ZnInAl3As4Se [Cm] by HSE06 hybrid DFT → computed band-gap energy 1.89 eV
Zn4Sn3O10 [P-421m] by r2SCAN meta-GGA → computed band-gap energy 0.93 eV